DFT results

reaction MoOCl₄* + Al* → MoOCl₃* + AlCl* on Mo(110) precovered with 14.3 Al per nm², 1.12 nm² cell
functional: r2SCAN+rVV10//rev-vdW-DF2
remark: the same calculation in rev-vdW-DF2 missed its lab check on clean surfaces' barriers; it may split as it lands; only an estimate, as no saddle converged
activation barrier from the separately adsorbed reactants: 1.04 eV